Computed values

[ωB97M-V/C-PCM//B3LYP-D4] aqueous-phase OH⁻ attack cleaving the Ta–N linkage of the TaO(OH)2-NHTaO(OH)2 cluster representing an oxidized tantalum nitride surface, 3 further explicit waters, etchant at 1 mol/L, hydrolysis (remark: this method missed its lab check; the metal has fewer neighbors than in many solids, so may react far more easily than its film; the metal may hold too few waters; ωB97M-V's barriers on metals are below measured ones; forms with a further bridge, which can be much lower, were left out): Gibbs free energy of activation ΔG‡ at 25 °C for the greatest climb from the reactants or any previously reached minimum = 40.2 kJ mol⁻¹, decadic logarithm of the Eyring–Polanyi rate per bond in s⁻¹ at 25 °C with etchant at 1 mol dm⁻³ = 5.7
[PBE0-D3(BJ)/SMD//B3LYP-D4] the aqueous cleavage of the Sn-O bond of Sn(OH)2F-OSn(OH)3 (a cluster model of SnO2) by H2O2 (keeping its O-O bond), 3 further explicit waters, etchant at 1 mol/L, a path on which the metal first binds the new group (remark: this method missed its lab check; the metal has fewer neighbors than in many solids, so may react far more easily than its film; the metal may hold too few waters; ωB97M-V's barriers on metals are below measured ones; forms with a further bridge, which can be much lower, were left out): Gibbs free energy of activation ΔG‡ at 25 °C for the greatest climb from the reactants or any previously reached minimum = 44.8 kJ mol⁻¹, decadic logarithm of the Eyring–Polanyi rate per bond in s⁻¹ at 25 °C with etchant at 1 mol dm⁻³ = 4.9
[r²SCAN-D4/SMD//B3LYP-D4] the aqueous oxidation of the Si-Sb bond of Si(OH)3-SbH2 (a cluster model of antimony-doped silicon) by HO2⁻, 3 further explicit waters, etchant at 1 mol/L, multistep oxidation (remark: this method missed its lab check): Gibbs free energy of activation ΔG‡ at 25 °C for the greatest climb from the reactants or any previously reached minimum = 39.0 kJ mol⁻¹, decadic logarithm of the Eyring–Polanyi rate per bond in s⁻¹ at 25 °C with etchant at 1 mol dm⁻³ = 6.0
[r²SCAN-D4/SMD//B3LYP-D4] the aqueous cleavage of the Si-O bond of SiH2(GeH3)-OH (a cluster model of SiGe) by water (helped by H3PO4), 3 further explicit waters, etchant at 1 mol/L, associative path (remark: this method missed its lab check): Gibbs free energy of activation ΔG‡ at 25 °C for the greatest climb from the reactants or any previously reached minimum = 59.8 kJ mol⁻¹, decadic logarithm of the Eyring–Polanyi rate per bond in s⁻¹ at 25 °C with etchant at 1 mol dm⁻³ = 2.3